Crystal  Space group  Case  Theory  Remark  m_L (most magnetic element) [Bohr magnetons]  Strain energy per atom [meV atom⁻¹]  avg. in-plane stress (+ = tension) [GPa]
CrMn₂Co  Fm3̄m  under biaxial strain of +0.8% in the (110) plane  LDA  doubtful  0.018  1.785  3.411